Computed values

With LAK ΔSCF on r2SCAN geometries, we obtain for an In atom (neighbours O at 2.05, 2.11, 2.11, 2.13 and 2.28 Å; nearest metal Ga at 2.84 Å; 2.27 Å from the defect) at an O vacancy (charge +2; the missing O was bonded to 1 In, 2 Ga and 1 Zn; nearest metals In at 2.3 Å, Ga at 2.3 Å, Ga at 2.4 Å, Zn at 2.9 Å and Ga at 3.0 Å) in In-Ga-Zn oxide (amorphous, 3:2:1 metal atomic ratio) (remark: not checked against measurements; a learned potential made the glass; without the cell's charged background, about 0.2 eV higher per unit of positive charge) a XPS chemical shift ΔE_b of the In 3d level relative to its mean in the defect-free film of 0.49 eV. With r2SCAN+rVV10, we obtain for a single H adatom supported on a MoSe2 monolayer sheet (remark: not checked against measurements) an E_ads (vs. isolated atom, negative = bound) of -1.056 eV. Calculations on an In atom (neighbours O at 2.04, 2.08, 2.15, 2.17 and 2.19 Å; nearest metal Ga at 2.99 Å; 4.38 Å from the defect) at an O vacancy with one H 3.5 Å away (charge 0; as H on metal; the missing O was bonded to 2 In, 1 Ga and 1 Zn; the metals nearest to the vacant site are Zn at 1.9 Å, In at 1.9 Å, Zn at 2.7 Å, In at 2.7 Å and In at 3.5 Å) in In-Ga-Zn oxide (amorphous, 4:1:1 metal atomic ratio) with HSE06 on r2SCAN geometries (remark: not checked against measurements; a learned potential made the glass; it may ionize in a larger cell; this method's Ga and In couplings were 30 to 70% too small in two measured radicals; the isotropic part lacks core polarization; this form is never the stable one in HSE06) yield an a_iso(¹¹⁵In) of 57.8 MHz, a smallest-magnitude eigenvalue of the In-115 hyperfine matrix of 56.4 MHz, a ¹¹⁵In HFCC (intermediate-magnitude principal component) of 56.6 MHz and a principal hyperfine parameter A_ii of ¹¹⁵In (largest in magnitude) of 60.4 MHz. Calculations on Ga on Si's site next to S on O's site in α-quartz SiO2 (P3221) (charge +2, spin 1/2, about C1 symmetry, nucleus: O with 2 Si at 1.62 Å, 2.86 Å from the atom with the most spin) with PBEsol on HSE06 geometries yield a ¹⁷O Fermi contact term of -12.8 MHz, a ¹⁷O anisotropic HFCC A_aniso (A∥ = A_iso + 2A_aniso) of -5.21 MHz, a ¹⁷O quadrupolar coupling constant C_Q of -5.03 MHz and a spin density integrated over the atom's Voronoi cell of 0.037 electrons. With DFT (r2SCAN), we obtain for a Ga atom (bonded to 4 O; to 5 O without the defect; 3.32 Å from the defect) at interstitial H (charge -1; as a hydroxyl; nearest metals Zn at 2.5 Å, Ga at 2.5 Å, Zn at 2.6 Å, Ga at 2.8 Å and Ga at 3.0 Å) in a-Ga-Zn-O (cation ratio Ga:Zn = 5:1) (remark: such values missed their lab check; a learned potential made the glass; metals trap two of the electrons) a C_Q(⁷¹Ga) of 18.3 MHz and a quadrupolar asymmetry parameter η_Q of 0.69. With r2SCAN+rVV10, we obtain for a metal-ferroelectric-metal stack of (111)-oriented Pca2_1 Hf0.5Zr0.5O2 and Rh(111) electrodes at zero bias (6 cation planes thick, ordered alloy, fcc Rh strained to fit the film, abrupt single-domain model, polarization counted from cubic fluorite, with 1 O added for each outermost cation at its top interface, polarized away from the top interface) (remark: not checked against measurements) a top-contact Schottky barrier for electrons minus that of the stoichiometric contact of 0.77 eV. With r2SCAN on r2SCAN+rVV10 geometries, we obtain for an N atom (in C6H17HfN3; bonded to 2 C and Hf) of the adsorbed product of the step O-Hf(NMe2)3* + O → O-Hf(NMe2)2(NMeCH2)* + OH (earlier: Hf(NMe2)4 binds at O-H and loses NMe2 as HNMe2) on hydroxylated monoclinic HfO2(-111) surface (2.3 terminal OH/nm², 2.3 bridging OH/nm²) (0.76 nm⁻² coverage) (remark: the product may have lower forms) a net Bader charge of the nitrogen atom in the ground state of -1.30 e, a final-state Bader charge of N, including the core-hole charge of -1.20 e and a Bader electrons gained by the adsorbate upon core-hole creation (overestimates the charge transfer) of 0.20. Calculations on a Cl_S-N_S pair in molybdenite (MoS2) (P6_3/mmc, no. 194) (2H polytype, at the measured lattice, charge 0, C3v symmetry, local vibrational mode: the 2nd highest of 3) with DFT (r2SCAN) yield an isotopic shift in harmonic frequency on replacing the defect's ¹⁴N with ¹⁵N of -16.4 1/cm. With HISS + one-dimensional multiphonon theory with HSE06 coupling, we obtain for a Be_Ga-V_As pair in cubic GaAs (net moment 1 μB in the +1 state and 0 μB in the 0 state, metastable atomic configuration in the +1 and 0 states) (remark: one charge is never the lowest (negative U); one vibration describes it poorly; such values missed their lab check badly, and real capture can be far faster) a hole capture cross section by direct multiphonon emission at 300 K for the defect in charge state 0 of 3.1e-16 cm². Calculations on SiCl3CH3 on the (0001) surface of cobalt with optB88-vdW//rev-vdW-DF2 (remark: the same calculation in rev-vdW-DF2 missed its lab check on binding energies) yield a ΔG_ads (harmonic approximation, 200 °C, 10 Pa) of 0.61 eV, a ΔG_ads (harmonic approximation, 300 °C, 10 Pa) of 0.84 eV and a ΔG_ads (harmonic approximation, 400 °C, 10 Pa) of 1.08 eV. With B3LYP-D4/C-PCM, we obtain for the first transition state in the aqueous cleavage of the Si-N bond of Si(CH3)(NH2)2-NHSiH3 (a cluster model of SiCN) by F⁻ with NH4⁺ (3 further explicit waters, etchant at 1 mol/L, its parts already together, associative path; at this point: Si-F forms) a length of the Si–N bond to the leaving group of 1.716 Å, a magnitude of the imaginary frequency ν‡ of 114 1/cm, an incipient Si–F bond length of 2.269 Å and an angle of the bond being formed to the leaving-group bond of 77 °. Calculations on In(CH3)2Cl + HCl → In(CH3)Cl2 + CH4 (gas-phase protonolysis) with PBE0-D3(BJ)//ωB97X-D3(BJ) yield an enthalpy of reaction at 298 K of -130.4 kJ mol⁻¹. With r2SCAN+rVV10//rev-vdW-DF2, we obtain for Co(CO)3(NO)* ⟶ Co(CO)2(NO)* + CO* on Al/Co-terminated CoAl(110) with a prior CO areal density of 4.4 per nm² (slab cell with a surface area of 0.91 nm²) (remark: the same calculation in rev-vdW-DF2 missed its lab check on clean surfaces' barriers; no saddle was found on the path; the slab's lower magnetic state isn't used) a proposed-path barrier height above the adsorbed initial state of 0.05 eV, a peak energy of the proposed reaction pathway with respect to the gaseous reactant of -3.13 eV and a change in energy of the proposed path's highest point on going from the clean to the covered surface, both measured from the gas of -0.01 eV. Calculations on Nb on Zr's site next to Sc on Zr's site in monoclinic ZrO2 (P21/c) (charge -1, spin 1/2, about C1 symmetry, nucleus: O with 1 Nb at 1.96 Å, 1 Sc at 2.11 Å and 1 Zr at 2.12 Å, 1.96 Å from the atom with the most spin) with PBEsol on HSE06 geometries yield a ¹⁷O Fermi contact term of 3.95 MHz, a ¹⁷O anisotropic HFCC A_aniso (A∥ = A_iso + 2A_aniso) of -4.00 MHz, a ¹⁷O quadrupolar coupling constant C_Q of 1.62 MHz and a spin density integrated over the atom's Voronoi cell of 0.028 electrons. Calculations on DB_Si (back-bonded to 1 Ge + 1 O + 1 Si) in the near-interface region of SiO2/Si0.5Ge0.5(001) with Si0.5Ge0.5 strained in plane to Si (0.7 Å into the Si0.5Ge0.5 from interface 2, total charge 0, reaction: Si• + HF → Si-F + H) with LC-ωPBE (remark: one path at one site in one model; the released atom ends up bonded, not free; an end point may not be fully relaxed; the path dips below its start; the path dips below its end; not checked against measurements) yield a ΔE_rxn of -0.84 eV. With hybrid DFT (HSE06), we obtain for wurtzite GaN with 8.33% Be and 8.33% Hf on the cation sublattice (zero stress, one Ga40Be4Hf4N48 special quasirandom structure (SQS)) (remark: the same calculation in r2SCAN+rVV10 missed its lab check) an ε_xx^∞ (x ⊥ c) of 5.24 and an electronic contribution-only relative permittivity ε_∞,33, 3 ∥ c of 5.41.